First-principles data

Q: What does DFT (r2SCAN) give for an O vacancy close to the interface between SiO2 and 4H-SiC(11-20) (2-coordinated site (all Si) in amorphous SiO2, 0.6 Å away from interface 1) (remark: one site in one model; the same calculation in HSE06 missed its lab check)?
A: The effective correlation energy U_eff at charge state +1 is 0.49 eV.